First-principles data

[HSE06 ΔSCF] pseudomorphic Al0.25Ga0.75As layer on a GaAs(001) substrate, Ga atom (bonded to 4 As at 2.46 Å; 0.7 Å into the Al0.25Ga0.75As from the interface) in a stack (remark: atoms' shifts narrowly missed their lab check; one small model of the interface; the alloy is an ordered stand-in; includes this model's interface dipole): Ga 2p chemical shift from the average binding energy in the bulk-like region of the GaAs = 0.03 eV
[HSE06 ΔSCF on r2SCAN geometries] non-crystalline In-Ga oxide of metal composition In:Ga = 3:1, Ga atom (neighbours O at 1.84, 1.84, 1.90 and 1.93 Å; nearest metal In at 3.03 Å), quenched structure 3, no defects (remark: not checked against measurements; a learned potential made the glass): EB(Ga 2p) − ⟨EB(Ga 2p, defect-free film)⟩ = 0.31 eV
[r2SCAN ΔSCF] melt-quenched amorphous InGaZnO4 (quench rate 3 K/ps), Ga atom (neighbours O at 1.88, 1.90, 1.92, 2.06 and 2.19 Å; nearest metal In at 2.95 Å; 3.43 Å from the defect) at an O vacancy (charge +2; the missing O was bonded to 2 In and 2 Ga; nearest metals Ga at 2.0 Å, Ga at 2.3 Å, In at 2.5 Å, In at 2.5 Å and Ga at 3.0 Å) (remark: not checked against measurements; a learned potential made the glass; without the cell's charged background, about 0.2 eV higher per unit of positive charge): EB(Ga 2p) − ⟨EB(Ga 2p, defect-free film)⟩ = 0.68 eV
[LAK ΔSCF on r2SCAN geometries] non-crystalline In–Ga–Zn oxide with [In]:[Ga]:[Zn] = 1:3:2, Ga atom (with a share of the trapped electrons; neighbours O at 1.88, 1.89 and 1.95 Å; nearest metal Ga at 2.57 Å; 1.76 Å from the defect) at an O vacancy (charge 0; the missing O was bonded to 2 Ga and 1 Zn; nearest metals Ga at 1.5 Å, Ga at 1.8 Å, Zn at 2.7 Å, Ga at 3.4 Å and Zn at 3.5 Å) (remark: not checked against measurements; a learned potential made the glass): EB(Ga 2p) − ⟨EB(Ga 2p, defect-free film)⟩ = -0.38 eV
[HSE06 ΔSCF] a-Al2O3 on (-201)-oriented β-Ga2O3, Ga atom (bonded to 5 O at 1.88 to 2.08 Å; 0.4 Å into the β-Ga2O3 from the interface) in a stack (remark: atoms' shifts narrowly missed their lab check; one small model of the interface; the glass has partly ordered): Ga 2p core-level shift relative to the mean binding energy inside the β-Ga2O3 = -0.01 eV
[HSE06 ΔSCF on r2SCAN geometries] Ga2O3 in the amorphous state, Ga atom (neighbours O at 1.86, 1.87, 1.95 and 2.17 Å; H at 1.57 Å; nearest metal Ga at 2.85 Å; 1.58 Å from the defect) at interstitial H (charge -1; as H on metal; nearest metals Ga at 1.6 Å, Ga at 2.8 Å, Ga at 2.9 Å, Ga at 3.0 Å and Ga at 3.2 Å) (remark: not checked against measurements; a learned potential made the glass; usually not the lowest form at this charge; without the cell's charged background, about 0.2 eV higher per unit of positive charge): EB(Ga 2p) − ⟨EB(Ga 2p, defect-free film)⟩ = -0.64 eV
[r2SCAN ΔSCF on HSE06 geometries] Al2O3/In0.5Ga0.5As(110) stack, Ga atom (bonded to 1 O at 2.12 Å and 3 As at 2.42 to 2.57 Å; 1.0 Å into the In0.5Ga0.5As from the interface) in a stack (remark: atoms' shifts narrowly missed their lab check; one small model of the interface; the alloy is an ordered stand-in): Ga 2p chemical shift from the average binding energy in the bulk-like region of the In0.5Ga0.5As = 0.53 eV
[HSE06 ΔSCF on r2SCAN geometries] non-crystalline In–Ga–Zn oxide with [In]:[Ga]:[Zn] = 2:1:1, Ga atom (with a share of the trapped electrons; neighbours O at 1.85, 1.87 and 1.96 Å; nearest metal In at 2.74 Å; 3.33 Å from the defect) at interstitial H (charge -1; as a hydroxyl; nearest metals In at 2.5 Å, In at 2.7 Å, Zn at 2.7 Å, In at 2.8 Å and Ga at 3.0 Å) (remark: not checked against measurements; a learned potential made the glass; metals trap two of the electrons, and in HSE06 such forms are almost never as stable as charge +1; includes a lasting rearrangement of the glass; without the cell's charged background, about 0.2 eV higher per unit of positive charge): EB(Ga 2p) − ⟨EB(Ga 2p, defect-free film)⟩ = -0.18 eV
[HSE06 ΔSCF on r2SCAN geometries] non-crystalline Ga-Zn oxide of metal composition Ga:Zn = 5:1, Ga atom (with a share of the trapped electrons; neighbours O at 1.88, 1.90 and 1.91 Å; nearest metal Ga at 2.44 Å; 1.65 Å from the defect) at an O vacancy (charge 0; the missing O was bonded to 3 Ga; nearest metals Ga at 1.5 Å, Ga at 1.6 Å, Ga at 2.2 Å, Ga at 3.4 Å and Ga at 3.7 Å) (remark: not checked against measurements; a learned potential made the glass): EB(Ga 2p) − ⟨EB(Ga 2p, defect-free film)⟩ = -0.29 eV
[PBEsol ΔSCF on HSE06 geometries] Si3N4 on the polar faces of GaN, Ga atom (bonded to 3 N at 1.87 to 1.89 Å; 2.7 Å from the defect's centre; 1.1 Å into the GaN from the interface at the Ga face (0001) of GaN) at an N vacancy (charge +1; 1.5 Å into the amorphous Si3N4 from the interface at the Ga face (0001) of GaN) in a stack (remark: atoms' shifts narrowly missed their lab check; one small model of the interface; a bond of the stack has broken): Ga 2p binding energy shift with respect to the same atom without the defect = 0.68 eV, Ga 2p chemical shift due to initial-state effects, relative to the same atom in the defect-free system = 0.87 eV, final-state contribution to the Ga 2p core-level shift relative to the same atom without the defect = -0.19 eV
[HSE06 ΔSCF on r2SCAN geometries] non-crystalline In–Ga–Zn oxide with [In]:[Ga]:[Zn] = 1:2:1, Ga atom (with a share of the trapped electrons; neighbours O at 1.88, 1.91, 1.98 and 2.15 Å; nearest metal In at 2.79 Å; 3.64 Å from the defect) at interstitial H (charge -1; as a hydroxyl; nearest metals Zn at 2.5 Å, Zn at 2.5 Å, Zn at 2.5 Å, Ga at 3.2 Å and Ga at 3.2 Å) (remark: not checked against measurements; a learned potential made the glass; metals trap two of the electrons, and in HSE06 such forms are almost never as stable as charge +1; includes a lasting rearrangement of the glass; without the cell's charged background, about 0.2 eV higher per unit of positive charge): EB(Ga 2p) − ⟨EB(Ga 2p, defect-free film)⟩ = -0.39 eV
[r2SCAN ΔSCF on HSE06 geometries] a-SiO2 on (010)-oriented β-Ga2O3, Ga atom (bonded to 4 O at 1.76 to 1.94 Å; at the interface) in a stack (remark: atoms' shifts narrowly missed their lab check; one small model of the interface): Ga 2p core-level shift relative to the mean binding energy inside the β-Ga2O3 = 0.69 eV
[r2SCAN ΔSCF] non-crystalline In-Ga oxide of metal composition In:Ga = 1:5, metal atom (of those within 4 Å) whose 1s level changes most at interstitial H (charge +1) (remark: not checked against measurements; a learned potential made the glass; without the cell's charged background, about 0.2 eV higher per unit of positive charge; some sites include a lasting rearrangement of the glass): mean Ga 2p core-level binding-energy shift over 7 Ga sites (relative to the Ga mean in the defect-free film) = 0.22 eV, ΔEB(Ga 2p) relative to the Ga average in the defect-free film (minimum of 7 Ga sites) = -0.17 eV, Eb(Ga 2p, highest of 7 Ga sites) − Eb(Ga 2p, defect-free film mean) = 0.69 eV, ΔEB(Ga 2p) relative to the Ga average in the defect-free film (mean of the 4 sites coordinated to 4 O) = 0.19 eV, ΔEB(Ga 2p) relative to the Ga average in the defect-free film (mean of the 3 sites coordinated to 5 O) = 0.24 eV
[r2SCAN ΔSCF on HSE06 geometries] pseudomorphic In0.5Ga0.5P layer on a GaAs(001) substrate, Ga atom (bonded to 2 P at 2.39 Å and 2 As at 2.45 Å; 0.7 Å into the GaAs from the interface) in a stack (remark: atoms' shifts narrowly missed their lab check; one small model of the interface; the alloy is an ordered stand-in): Ga 2p chemical shift from the average binding energy in the bulk-like region of the GaAs = 0.07 eV
[LAK ΔSCF on r2SCAN geometries] non-crystalline In–Ga–Zn oxide with [In]:[Ga]:[Zn] = 4:2:3, Ga atom (neighbours O at 1.82, 1.84, 1.86 and 1.89 Å; nearest metal Ga at 2.94 Å), quenched structure 6, no defects (remark: not checked against measurements; a learned potential made the glass): EB(Ga 2p) − ⟨EB(Ga 2p, defect-free film)⟩ = 0.12 eV
[HSE06 ΔSCF on r2SCAN geometries] non-crystalline In–Ga–Zn oxide with [In]:[Ga]:[Zn] = 2:1:2, nearest metal to an H on metal at an O vacancy holding one H (charge +1) (remark: not checked against measurements; a learned potential made the glass; without the cell's charged background, about 0.2 eV higher per unit of positive charge): mean Ga 2p core-level binding-energy shift over 6 Ga sites (relative to the Ga mean in the defect-free film) = 0.29 eV, ΔEB(Ga 2p) relative to the Ga average in the defect-free film (minimum of 6 Ga sites) = 0.13 eV, Eb(Ga 2p, highest of 6 Ga sites) − Eb(Ga 2p, defect-free film mean) = 0.47 eV